Relaxed structures from a DFT study of S on N's site next to a vacancy of Ga in GaN (P63mc)

They can include metastable forms and reference structures, such as a clean host or a free molecule. Learned potentials proposed many of the starting structures, and made any amorphous part.

A periodic cell (Ga77N77S, charge -2), relaxed in HSE06:
155
Lattice="11.1438 -2.7574 5.1846 -1.592 -8.2721 10.3692 6.3679 -5.5148 -10.3692" pbc="T T T"
N 7.962 -6.431 -8.412
Ga 6.356 -7.352 -7.797
N 9.557 -7.358 -5.834
N 12.736 -7.351 -5.814
N 6.375 -7.343 -5.835
N 4.776 -4.601 -5.835
Ga 6.374 -9.182 -5.185
Ga 9.549 -9.191 -5.177
Ga 4.778 -6.436 -5.194
Ga 7.966 -6.437 -5.214
Ga 11.146 -6.432 -5.186
N 15.914 -9.195 -3.258
N 7.965 -6.441 -3.26
N 11.135 -6.445 -3.252
N 6.361 -3.67 -3.261
N 6.373 -9.182 -3.225
N 9.549 -9.195 -3.226
N 12.731 -9.19 -3.217
N 4.783 -6.431 -3.231
N 3.188 -3.679 -3.233
Ga 7.996 -4.573 -2.748
Ga 4.776 -10.121 -2.604
Ga 7.958 -10.112 -2.593
Ga 11.146 -10.114 -2.587
Ga 14.332 -10.116 -2.602
Ga 15.908 -7.363 -2.612
Ga 6.377 -7.344 -2.595
Ga 9.56 -7.35 -2.591
Ga 12.722 -7.344 -2.573
Ga 4.781 -4.59 -2.599
N 11.325 -4.706 -0.716
N 6.361 -12.868 -0.637
N 4.774 -10.109 -0.642
N 7.956 -10.111 -0.636
N 11.147 -10.117 -0.637
N 14.342 -10.125 -0.641
N 3.194 -7.35 -0.638
N 6.367 -7.361 -0.636
N 9.568 -7.396 -0.64
N 12.755 -7.398 -0.628
N 4.762 -4.589 -0.637
N 3.182 -1.837 -0.638
S 8.281 -4.406 -0.519
Ga 4.764 -11.951 -0.003
Ga 14.335 -11.972 -0.014
Ga 7.945 -11.948 -0.006
Ga 11.141 -11.947 -0.001
Ga 6.358 -9.203 -0.005
Ga 9.567 -9.21 -0.001
Ga 12.751 -9.209 -0.003
Ga 4.783 -6.428 0.007
Ga 11.154 -6.403 -0.011
Ga 14.318 -6.427 -0.015
Ga 3.163 -3.674 -0.003
Ga 1.583 -0.924 -0.003
Ga 7.983 -6.549 0.059
Ga 6.274 -3.597 0.06
N 7.957 -11.946 1.949
N 6.361 -9.194 1.948
N 9.547 -14.704 1.951
N 4.774 -11.949 1.957
N 11.143 -11.946 1.952
N 14.331 -11.949 1.951
N 3.183 -9.191 1.95
N 9.557 -9.194 1.951
N 12.745 -9.201 1.955
N 7.949 -6.467 1.992
N 1.598 -6.433 1.954
N 4.775 -6.434 1.961
N 11.147 -6.449 1.956
N 3.175 -3.679 1.953
N 6.331 -3.671 1.994
N 9.537 -3.686 2.205
Ga 6.366 -12.866 2.586
Ga 9.555 -12.867 2.58
Ga 12.739 -12.876 2.583
Ga 4.769 -10.112 2.587
Ga 7.962 -10.103 2.579
Ga 11.15 -10.111 2.588
Ga 14.335 -10.116 2.589
Ga 3.18 -7.356 2.596
Ga 6.36 -7.362 2.613
Ga 9.565 -7.351 2.604
Ga 12.733 -7.352 2.582
Ga 1.584 -4.598 2.598
Ga 4.761 -4.598 2.615
Ga 7.974 -4.587 2.597
Ga 11.111 -4.583 2.563
Ga 3.184 -1.839 2.585
Ga 6.375 -1.828 2.605
N 6.377 -12.86 4.54
N 9.565 -12.871 4.522
N 12.738 -12.861 4.539
N 4.787 -10.107 4.534
N 7.969 -10.096 4.521
N 11.151 -10.108 4.534
N 12.733 -7.362 4.543
N 3.189 -7.348 4.55
N 14.319 -15.593 4.572
N 1.637 -10.103 4.555
N 6.36 -7.361 4.558
N 9.552 -7.352 4.554
N 1.598 -4.594 4.552
N 4.766 -4.598 4.563
N 7.92 -4.62 4.584
N 11.168 -4.616 4.571
Ga 9.547 -3.679 5.107
Ga 12.736 -14.698 5.194
Ga 14.326 -11.95 5.182
Ga 4.766 -11.943 5.153
Ga 7.988 -11.932 5.151
Ga 11.15 -11.945 5.179
Ga 3.195 -9.19 5.188
Ga 6.374 -9.198 5.187
Ga 9.561 -9.189 5.184
Ga 12.739 -9.194 5.185
Ga 1.581 -6.441 5.184
Ga 4.776 -6.437 5.198
Ga 7.955 -6.442 5.201
Ga 11.144 -6.434 5.192
Ga 6.364 -3.677 5.2
N 12.724 -14.699 7.149
N 7.999 -11.928 7.069
N 11.158 -11.938 7.111
N 3.186 -9.189 7.143
N 6.358 -9.197 7.119
N 9.57 -9.19 7.115
N 1.588 -6.434 7.142
N 4.776 -6.437 7.147
N 11.142 -6.441 7.147
N 7.959 -6.45 7.154
Ga 9.561 -12.863 7.814
Ga 12.722 -12.861 7.795
Ga 1.583 -10.106 7.768
Ga 4.781 -10.105 7.778
Ga 7.971 -10.109 7.817
Ga 11.139 -10.117 7.779
Ga -0.016 -7.363 7.767
Ga 3.18 -7.352 7.776
Ga 6.37 -7.374 7.796
Ga 9.552 -7.373 7.798
N 4.745 -10.072 9.73
N 11.155 -10.109 9.728
N 7.958 -9.909 9.657
N 3.169 -7.337 9.731
N 6.342 -7.325 9.74
N 9.585 -7.33 9.743
Ga 11.107 -11.967 10.356
Ga 3.169 -9.168 10.365
Ga 6.402 -9.207 10.359
Ga 9.521 -9.224 10.357
N 11.148 -11.952 12.325
N 6.357 -9.186 12.325
N 9.553 -9.188 12.326
Ga 7.955 -10.146 12.933

A periodic cell (Ga77N77S, net moment 2 μB), relaxed in HSE06:
155
Lattice="11.1438 -2.7574 5.1846 -1.592 -8.2721 10.3692 6.3679 -5.5148 -10.3692" pbc="T T T"
N 7.963 -6.435 -8.413
Ga 6.369 -7.353 -7.784
N 6.37 -7.35 -5.833
N 9.554 -7.355 -5.824
N 12.731 -7.349 -5.823
N 4.762 -4.594 -5.842
Ga 6.375 -9.185 -5.187
Ga 9.55 -9.19 -5.179
Ga 4.778 -6.431 -5.202
Ga 7.959 -6.439 -5.208
Ga 11.141 -6.43 -5.186
N 3.173 -3.669 -3.252
N 6.334 -3.646 -3.296
N 6.371 -9.192 -3.234
N 9.551 -9.189 -3.227
N 12.733 -9.192 -3.239
N 15.919 -9.195 -3.232
N 4.782 -6.437 -3.25
N 7.954 -6.438 -3.247
N 11.135 -6.43 -3.229
Ga 7.921 -4.574 -2.75
Ga 4.78 -4.583 -2.66
Ga 4.777 -10.109 -2.596
Ga 7.961 -10.114 -2.592
Ga 11.145 -10.116 -2.594
Ga 14.324 -10.113 -2.596
Ga 6.364 -7.358 -2.6
Ga 9.547 -7.351 -2.594
Ga 12.727 -7.356 -2.598
Ga 15.909 -7.356 -2.606
N 4.554 -4.734 -0.739
N 6.361 -12.866 -0.639
N 4.762 -10.128 -0.642
N 7.957 -10.11 -0.639
N 11.152 -10.114 -0.642
N 14.331 -10.097 -0.644
N 3.177 -7.369 -0.643
N 6.354 -7.409 -0.641
N 9.556 -7.372 -0.636
N 12.722 -7.349 -0.644
N 11.14 -4.589 -0.634
N 3.18 -1.825 -0.643
S 7.6 -4.431 -0.486
Ga 4.769 -11.96 0
Ga 11.147 -11.963 -0.013
Ga 7.955 -11.948 -0.001
Ga 14.333 -11.936 -0.003
Ga 6.353 -9.234 -0.001
Ga 9.563 -9.219 -0.002
Ga 12.737 -9.19 -0.004
Ga 4.785 -6.493 0.014
Ga 11.136 -6.432 0.007
Ga 14.316 -6.429 -0.018
Ga 3.16 -3.634 0.012
Ga 1.599 -0.912 0.001
Ga 7.949 -6.584 0.062
N 11.146 -11.952 1.948
N 3.176 -9.195 1.943
N 9.546 -14.698 1.951
N 4.77 -11.953 1.952
N 7.953 -11.947 1.955
N 14.335 -11.943 1.954
N 6.365 -9.198 1.951
N 9.558 -9.204 1.952
N 12.739 -9.19 1.952
N 7.972 -6.48 1.995
N 1.593 -6.434 1.951
N 4.779 -6.45 1.955
N 11.143 -6.436 1.96
N 3.182 -3.675 1.954
N 9.585 -3.672 1.992
N 6.378 -3.691 2.239
Ga 6.366 -12.868 2.587
Ga 9.55 -12.864 2.581
Ga 12.741 -12.865 2.58
Ga 4.769 -10.111 2.58
Ga 7.96 -10.112 2.589
Ga 11.152 -10.12 2.589
Ga 14.333 -10.107 2.585
Ga 3.175 -7.363 2.591
Ga 6.363 -7.372 2.618
Ga 9.574 -7.38 2.615
Ga 12.742 -7.353 2.589
Ga 1.587 -4.597 2.594
Ga 4.733 -4.628 2.602
Ga 8.018 -4.637 2.606
Ga 11.171 -4.601 2.612
Ga 3.193 -1.832 2.591
Ga 6.371 -1.788 2.575
N 6.364 -12.863 4.544
N 9.551 -12.866 4.54
N 12.728 -12.872 4.539
N 1.59 -10.107 4.532
N 4.773 -10.095 4.523
N 7.963 -10.105 4.54
N 11.147 -10.112 4.545
N 3.184 -7.351 4.539
N 12.731 -7.352 4.545
N 1.596 -4.593 4.545
N 14.32 -15.63 4.555
N 6.365 -7.356 4.558
N 9.558 -7.361 4.56
N 4.767 -4.606 4.556
N 7.972 -4.61 4.56
N 11.151 -4.599 4.559
Ga 4.755 -11.928 5.137
Ga 12.729 -14.707 5.182
Ga 14.317 -11.963 5.176
Ga 7.965 -11.941 5.163
Ga 11.141 -11.95 5.18
Ga 3.182 -9.189 5.181
Ga 6.366 -9.197 5.19
Ga 9.555 -9.198 5.191
Ga 12.738 -9.192 5.181
Ga 1.597 -6.432 5.186
Ga 4.772 -6.444 5.199
Ga 7.96 -6.447 5.197
Ga 11.142 -6.436 5.192
Ga 6.369 -3.68 5.173
Ga 9.557 -3.681 5.189
N 12.726 -14.707 7.134
N 7.956 -11.942 7.124
N 11.134 -11.948 7.136
N 3.173 -9.184 7.117
N 6.375 -9.194 7.126
N 9.555 -9.192 7.141
N 1.592 -6.431 7.136
N 4.775 -6.439 7.145
N 7.959 -6.437 7.144
N 11.145 -6.435 7.141
Ga 9.541 -12.864 7.776
Ga 12.727 -12.869 7.768
Ga 1.602 -10.104 7.771
Ga 4.768 -10.093 7.825
Ga 7.955 -10.101 7.78
Ga 11.143 -10.11 7.777
Ga 0.003 -7.35 7.776
Ga 3.182 -7.36 7.788
Ga 6.366 -7.364 7.79
Ga 9.551 -7.352 7.778
N 7.986 -10.073 9.733
N 11.149 -10.105 9.731
N 4.768 -9.965 9.687
N 3.162 -7.323 9.734
N 6.392 -7.327 9.735
N 9.563 -7.334 9.73
Ga 3.218 -9.197 10.349
Ga 6.332 -9.202 10.349
Ga 8.052 -11.859 10.431
Ga 11.157 -11.942 10.368
Ga 9.566 -9.163 10.37
N 11.148 -11.946 12.321
N 6.38 -9.186 12.321
N 9.555 -9.189 12.325
Ga 7.961 -10.095 12.976

A periodic cell (Ga77N77S, charge +1, net moment 3 μB), relaxed in HSE06:
155
Lattice="11.1438 -2.7574 5.1846 -1.592 -8.2721 10.3692 6.3679 -5.5148 -10.3692" pbc="T T T"
N 7.959 -6.432 -8.414
Ga 6.363 -7.351 -7.789
N 9.56 -7.353 -5.832
N 12.735 -7.355 -5.825
N 6.364 -7.347 -5.836
N 4.774 -4.602 -5.835
Ga 6.373 -9.181 -5.186
Ga 4.776 -6.434 -5.19
Ga 7.962 -6.434 -5.233
Ga 11.146 -6.435 -5.189
N 7.959 -6.704 -3.31
N 6.131 -3.542 -3.31
N 6.356 -9.207 -3.231
N 9.563 -9.21 -3.233
N 12.741 -9.195 -3.238
N 15.916 -9.194 -3.243
N 4.765 -6.439 -3.228
N 11.154 -6.44 -3.228
N 3.16 -3.676 -3.231
Ga 4.765 -10.121 -2.59
Ga 7.958 -10.11 -2.593
Ga 11.157 -10.122 -2.596
Ga 14.331 -10.11 -2.594
Ga 6.313 -7.383 -2.569
Ga 9.605 -7.386 -2.57
Ga 12.751 -7.363 -2.594
Ga 15.917 -7.36 -2.604
Ga 4.719 -4.625 -2.568
S 7.96 -4.595 -1.112
N 6.365 -12.867 -0.636
N 4.761 -10.126 -0.638
N 7.958 -10.111 -0.638
N 11.158 -10.123 -0.643
N 14.331 -10.109 -0.64
N 3.176 -7.356 -0.638
N 6.334 -7.393 -0.629
N 9.583 -7.394 -0.63
N 12.741 -7.357 -0.64
N 4.722 -4.602 -0.628
N 11.2 -4.602 -0.628
N 3.177 -1.836 -0.635
Ga 4.768 -11.959 0
Ga 11.15 -11.954 0
Ga 7.953 -11.946 0.001
Ga 14.33 -11.945 0
Ga 6.349 -9.229 0.004
Ga 9.57 -9.231 0.005
Ga 12.74 -9.195 0
Ga 7.959 -6.594 0.013
Ga 4.758 -6.442 0.016
Ga 11.158 -6.443 0.014
Ga 14.332 -6.437 -0.002
Ga 3.138 -3.672 0.007
Ga 6.229 -3.598 0.014
Ga 1.583 -0.916 -0.001
N 7.956 -6.443 1.937
N 6.36 -3.674 1.938
N 9.556 -3.676 1.937
N 9.549 -14.705 1.952
N 4.775 -11.951 1.957
N 11.145 -11.951 1.952
N 14.324 -11.953 1.954
N 7.959 -11.949 1.958
N 3.191 -9.188 1.951
N 6.369 -9.194 1.952
N 9.554 -9.197 1.954
N 12.73 -9.194 1.954
N 1.594 -6.431 1.955
N 4.774 -6.434 1.96
N 11.135 -6.434 1.957
N 3.179 -3.676 1.955
Ga 6.368 -12.867 2.58
Ga 9.556 -12.868 2.587
Ga 12.733 -12.867 2.595
Ga 4.777 -10.108 2.586
Ga 7.96 -10.107 2.587
Ga 11.143 -10.116 2.596
Ga 14.312 -10.12 2.594
Ga 3.18 -7.353 2.595
Ga 6.358 -7.359 2.596
Ga 9.553 -7.36 2.595
Ga 12.719 -7.359 2.595
Ga 1.588 -4.594 2.595
Ga 4.765 -4.599 2.596
Ga 7.957 -4.598 2.564
Ga 11.151 -4.599 2.595
Ga 3.185 -1.839 2.586
Ga 6.365 -1.83 2.596
N 14.323 -15.632 4.543
N 9.558 -12.873 4.538
N 12.734 -12.87 4.546
N 1.616 -10.114 4.546
N 4.785 -10.104 4.537
N 7.961 -10.104 4.538
N 11.14 -10.114 4.549
N 3.186 -7.35 4.547
N 6.368 -7.353 4.544
N 9.544 -7.353 4.542
N 12.714 -7.358 4.545
N 1.594 -4.589 4.548
N 4.778 -4.595 4.543
N 7.957 -4.598 4.518
N 11.139 -4.595 4.543
N 6.37 -12.865 4.558
Ga 4.774 -11.947 5.136
Ga 7.965 -11.947 5.138
Ga 12.734 -14.707 5.181
Ga 11.146 -11.951 5.185
Ga 14.322 -11.952 5.184
Ga 3.197 -9.186 5.185
Ga 6.372 -9.19 5.181
Ga 9.552 -9.19 5.183
Ga 12.728 -9.194 5.188
Ga 1.599 -6.427 5.184
Ga 4.777 -6.433 5.181
Ga 7.957 -6.431 5.178
Ga 11.131 -6.434 5.182
Ga 3.188 -3.676 5.182
Ga 6.371 -3.679 5.177
Ga 9.544 -3.682 5.174
N 12.739 -14.706 7.134
N 11.168 -11.947 7.14
N 8.197 -11.815 7.06
N 3.173 -9.173 7.14
N 6.371 -9.184 7.141
N 9.566 -9.172 7.138
N 1.587 -6.429 7.137
N 4.779 -6.439 7.134
N 7.962 -6.43 7.132
N 11.147 -6.428 7.133
Ga 9.611 -12.898 7.801
Ga 12.756 -12.871 7.777
Ga 1.591 -10.109 7.78
Ga 11.15 -10.107 7.778
Ga 4.775 -10.048 7.8
Ga 7.966 -10.049 7.801
Ga 0.002 -7.351 7.78
Ga 3.178 -7.336 7.776
Ga 6.372 -7.34 7.776
Ga 9.558 -7.335 7.775
N 4.756 -10.063 9.74
N 7.984 -10.064 9.741
N 11.152 -10.106 9.732
N 6.373 -7.352 9.729
N 3.178 -7.335 9.73
N 9.56 -7.334 9.728
Ga 8.1 -11.87 10.384
Ga 11.191 -11.941 10.377
Ga 3.157 -9.159 10.373
Ga 6.371 -9.178 10.385
Ga 9.581 -9.157 10.375
N 11.146 -11.946 12.327
N 6.367 -9.193 12.329
N 9.552 -9.196 12.324
Ga 7.959 -10.106 12.965

A periodic cell (Ga77N77S, net moment 2 μB), relaxed in HSE06:
155
Lattice="11.1438 -2.7574 5.1846 -1.592 -8.2721 10.3692 6.3679 -5.5148 -10.3692" pbc="T T T"
N 7.963 -6.428 -8.419
Ga 6.369 -7.345 -7.787
N 9.561 -7.351 -5.834
N 12.738 -7.354 -5.823
N 6.369 -7.343 -5.834
N 4.779 -4.6 -5.834
Ga 6.374 -9.177 -5.187
Ga 9.555 -9.184 -5.184
Ga 4.78 -6.431 -5.189
Ga 7.969 -6.415 -5.231
Ga 11.147 -6.425 -5.185
N 7.957 -6.709 -3.315
N 6.126 -3.542 -3.315
N 6.357 -9.206 -3.231
N 9.565 -9.205 -3.23
N 12.743 -9.189 -3.236
N 15.92 -9.192 -3.243
N 4.765 -6.439 -3.226
N 11.159 -6.433 -3.229
N 3.16 -3.677 -3.231
Ga 4.765 -10.124 -2.594
Ga 7.962 -10.107 -2.595
Ga 11.16 -10.118 -2.598
Ga 14.332 -10.106 -2.594
Ga 6.317 -7.381 -2.565
Ga 9.609 -7.368 -2.573
Ga 15.922 -7.357 -2.603
Ga 12.747 -7.347 -2.596
Ga 4.722 -4.623 -2.564
S 7.928 -4.614 -1.056
N 6.366 -12.867 -0.643
N 4.761 -10.129 -0.642
N 7.96 -10.111 -0.641
N 11.16 -10.122 -0.645
N 14.333 -10.106 -0.638
N 3.175 -7.357 -0.637
N 6.329 -7.4 -0.625
N 9.578 -7.392 -0.629
N 12.743 -7.355 -0.64
N 4.713 -4.602 -0.623
N 11.196 -4.598 -0.64
N 3.177 -1.836 -0.638
Ga 4.769 -11.961 -0.002
Ga 11.153 -11.954 -0.003
Ga 7.956 -11.946 -0.003
Ga 14.331 -11.944 -0.002
Ga 6.349 -9.233 0.004
Ga 9.571 -9.227 0.002
Ga 12.741 -9.191 -0.002
Ga 7.952 -6.593 0.031
Ga 4.758 -6.443 0.019
Ga 11.156 -6.43 0.001
Ga 14.336 -6.436 -0.003
Ga 3.134 -3.671 0.008
Ga 6.226 -3.604 0.032
Ga 1.585 -0.915 -0.004
N 9.55 -14.704 1.947
N 11.146 -11.951 1.947
N 7.963 -11.947 1.946
N 6.371 -9.196 1.949
N 9.554 -3.677 1.935
N 4.78 -11.951 1.952
N 14.324 -11.952 1.953
N 3.2 -9.189 1.951
N 9.557 -9.197 1.95
N 12.73 -9.194 1.953
N 7.955 -6.451 1.955
N 1.597 -6.428 1.956
N 4.775 -6.434 1.964
N 11.135 -6.434 1.953
N 3.178 -3.674 1.957
N 6.352 -3.671 1.956
Ga 6.377 -12.862 2.587
Ga 9.554 -12.865 2.592
Ga 12.732 -12.869 2.594
Ga 4.782 -10.11 2.587
Ga 7.963 -10.111 2.594
Ga 11.142 -10.118 2.599
Ga 14.312 -10.119 2.595
Ga 3.179 -7.355 2.595
Ga 6.358 -7.365 2.603
Ga 9.556 -7.364 2.6
Ga 12.717 -7.357 2.592
Ga 1.586 -4.593 2.595
Ga 4.762 -4.599 2.603
Ga 7.957 -4.599 2.563
Ga 11.15 -4.597 2.588
Ga 3.186 -1.835 2.586
Ga 6.364 -1.826 2.599
N 14.324 -15.632 4.539
N 6.381 -12.859 4.545
N 9.564 -12.876 4.526
N 12.735 -12.87 4.543
N 1.62 -10.115 4.549
N 4.788 -10.104 4.536
N 7.961 -10.097 4.527
N 11.14 -10.115 4.548
N 3.188 -7.351 4.548
N 6.366 -7.352 4.549
N 9.546 -7.353 4.544
N 12.711 -7.357 4.544
N 1.595 -4.587 4.549
N 4.776 -4.594 4.55
N 7.957 -4.597 4.521
N 11.14 -4.594 4.539
Ga 4.794 -11.951 5.138
Ga 12.736 -14.705 5.181
Ga 11.138 -11.954 5.196
Ga 14.321 -11.954 5.185
Ga 7.985 -11.936 5.227
Ga 3.201 -9.19 5.186
Ga 6.381 -9.196 5.186
Ga 9.546 -9.196 5.196
Ga 12.724 -9.196 5.189
Ga 1.597 -6.428 5.18
Ga 4.778 -6.434 5.186
Ga 7.958 -6.432 5.179
Ga 11.129 -6.433 5.184
Ga 6.372 -3.676 5.179
Ga 9.545 -3.681 5.173
N 12.746 -14.707 7.134
N 11.19 -11.952 7.142
N 8.105 -11.868 7.076
N 3.179 -9.174 7.141
N 6.379 -9.183 7.14
N 9.572 -9.152 7.142
N 1.59 -6.428 7.135
N 4.783 -6.437 7.138
N 7.964 -6.423 7.133
N 11.151 -6.419 7.135
Ga 12.754 -12.868 7.776
Ga 9.537 -12.838 7.753
Ga 1.593 -10.108 7.776
Ga 4.792 -10.055 7.797
Ga 7.979 -10.143 7.753
Ga 11.139 -10.113 7.765
Ga 0.002 -7.351 7.771
Ga 6.382 -7.351 7.773
Ga 3.183 -7.337 7.773
Ga 9.559 -7.338 7.773
N 4.756 -10.069 9.741
N 7.984 -10.068 9.729
N 11.154 -10.105 9.728
N 6.375 -7.352 9.728
N 3.18 -7.336 9.725
N 9.562 -7.33 9.73
Ga 8.092 -11.875 10.366
Ga 11.182 -11.945 10.362
Ga 3.162 -9.161 10.37
Ga 6.38 -9.187 10.371
Ga 9.573 -9.163 10.359
N 11.148 -11.947 12.32
N 6.367 -9.193 12.323
N 9.552 -9.196 12.317
Ga 7.959 -10.108 12.957

A periodic cell (Ga77N77S, charge -1, net moment 1 μB), relaxed in HSE06:
155
Lattice="11.1438 -2.7574 5.1846 -1.592 -8.2721 10.3692 6.3679 -5.5148 -10.3692" pbc="T T T"
N 7.966 -6.436 -8.411
Ga 6.372 -7.355 -7.784
N 6.37 -7.353 -5.832
N 9.557 -7.357 -5.822
N 12.732 -7.33 -5.801
N 4.764 -4.594 -5.841
Ga 6.375 -9.186 -5.183
Ga 9.554 -9.196 -5.175
Ga 4.778 -6.433 -5.204
Ga 7.964 -6.444 -5.213
Ga 11.148 -6.432 -5.185
N 4.783 -6.438 -3.251
N 7.955 -6.445 -3.259
N 3.175 -3.671 -3.253
N 6.34 -3.648 -3.304
N 6.37 -9.193 -3.229
N 9.547 -9.189 -3.217
N 12.733 -9.193 -3.249
N 15.924 -9.194 -3.226
N 11.132 -6.427 -3.221
Ga 7.936 -4.581 -2.756
Ga 4.787 -4.581 -2.661
Ga 4.775 -10.111 -2.593
Ga 7.961 -10.114 -2.587
Ga 11.15 -10.116 -2.602
Ga 14.32 -10.111 -2.605
Ga 6.366 -7.355 -2.597
Ga 9.546 -7.351 -2.59
Ga 12.727 -7.361 -2.607
Ga 15.912 -7.356 -2.605
N 4.552 -4.736 -0.745
N 6.363 -12.867 -0.635
N 4.764 -10.127 -0.638
N 7.956 -10.11 -0.633
N 11.153 -10.114 -0.642
N 14.332 -10.097 -0.645
N 3.182 -7.365 -0.639
N 6.355 -7.405 -0.641
N 9.554 -7.371 -0.632
N 12.722 -7.35 -0.646
N 11.141 -4.587 -0.631
N 3.185 -1.829 -0.641
S 7.613 -4.431 -0.529
Ga 4.768 -11.961 0.001
Ga 11.148 -11.965 -0.012
Ga 7.958 -11.949 0.004
Ga 14.332 -11.936 0.001
Ga 6.355 -9.228 0.003
Ga 9.565 -9.216 -0.001
Ga 12.737 -9.19 -0.005
Ga 4.79 -6.482 0.03
Ga 11.136 -6.431 0.008
Ga 14.315 -6.431 -0.019
Ga 3.17 -3.637 0.028
Ga 1.604 -0.916 0.004
Ga 7.948 -6.568 0.068
N 3.177 -9.192 1.948
N 9.552 -14.702 1.955
N 4.774 -11.951 1.954
N 7.959 -11.947 1.959
N 11.148 -11.95 1.95
N 14.333 -11.943 1.958
N 6.368 -9.196 1.953
N 9.562 -9.199 1.954
N 12.741 -9.19 1.954
N 7.971 -6.472 1.996
N 1.593 -6.435 1.955
N 4.777 -6.447 1.963
N 11.146 -6.436 1.962
N 3.182 -3.679 1.963
N 9.576 -3.675 1.996
N 6.367 -3.693 2.163
Ga 6.371 -12.869 2.586
Ga 9.559 -12.879 2.58
Ga 12.736 -12.878 2.582
Ga 4.772 -10.107 2.58
Ga 7.964 -10.11 2.587
Ga 11.152 -10.119 2.59
Ga 14.335 -10.107 2.59
Ga 3.185 -7.353 2.595
Ga 6.364 -7.359 2.617
Ga 9.565 -7.366 2.616
Ga 12.743 -7.351 2.593
Ga 1.599 -4.596 2.599
Ga 4.808 -4.584 2.596
Ga 7.933 -4.589 2.595
Ga 11.155 -4.599 2.614
Ga 6.369 -1.882 2.562
Ga 3.204 -1.839 2.591
N 6.367 -12.864 4.542
N 9.553 -12.864 4.54
N 12.733 -12.868 4.544
N 1.588 -10.108 4.535
N 4.775 -10.094 4.522
N 7.966 -10.103 4.536
N 11.15 -10.112 4.547
N 3.181 -7.355 4.544
N 12.735 -7.352 4.549
N 14.322 -15.63 4.56
N 6.366 -7.355 4.56
N 9.561 -7.363 4.563
N 1.591 -4.595 4.552
N 4.749 -4.618 4.581
N 7.987 -4.619 4.578
N 11.156 -4.599 4.563
Ga 4.758 -11.929 5.135
Ga 6.367 -3.68 5.126
Ga 12.723 -14.709 5.183
Ga 11.144 -11.951 5.181
Ga 14.318 -11.959 5.18
Ga 7.97 -11.939 5.156
Ga 3.181 -9.189 5.18
Ga 6.37 -9.192 5.185
Ga 9.558 -9.197 5.191
Ga 12.741 -9.19 5.186
Ga 1.599 -6.433 5.191
Ga 4.771 -6.44 5.203
Ga 7.963 -6.44 5.199
Ga 11.145 -6.436 5.195
Ga 9.553 -3.686 5.189
N 12.731 -14.704 7.141
N 7.966 -11.939 7.112
N 11.136 -11.948 7.139
N 3.17 -9.186 7.113
N 6.382 -9.195 7.119
N 9.557 -9.193 7.143
N 1.592 -6.434 7.142
N 11.147 -6.438 7.145
N 4.775 -6.447 7.155
N 7.961 -6.442 7.151
Ga 9.542 -12.864 7.778
Ga 12.73 -12.868 7.77
Ga 1.602 -10.107 7.775
Ga 4.772 -10.091 7.813
Ga 7.956 -10.104 7.781
Ga 11.146 -10.11 7.781
Ga 0.002 -7.353 7.78
Ga 3.184 -7.366 7.796
Ga 6.368 -7.369 7.796
Ga 9.552 -7.353 7.782
N 7.988 -10.074 9.733
N 11.149 -10.106 9.736
N 4.773 -9.939 9.661
N 3.161 -7.325 9.74
N 6.396 -7.328 9.742
N 9.564 -7.336 9.735
Ga 8.041 -11.863 10.438
Ga 11.155 -11.944 10.374
Ga 3.227 -9.207 10.36
Ga 6.329 -9.209 10.361
Ga 9.564 -9.165 10.375
N 11.146 -11.949 12.326
N 6.375 -9.19 12.327
N 9.555 -9.19 12.329
Ga 7.951 -10.102 12.976
